crystal, symmetry, system, method, result
Pd4Ni2Pt3, Fmm2, -, PET-OMat-S (machine-learned potential), Hill shear modulus 58.97 GPa; aggregate Young's modulus Y (VRH) 160.4 GPa; ω_max(Γ) of the simulation cell 202.0 cm^-1; mixing enthalpy with respect to I4/mmm Pd4Ni5 and I4/mmm Pd4Pt5 -20.15 meV per atom; Poisson's ratio ν_H in the Hill approximation 0.360; polycrystalline longitudinal elastic wave velocity v_l 4.333 km s⁻¹
BSe, No. 160, "two-dimensional crystal, 2L", HSE06+D3, m_e* 0.29 m_0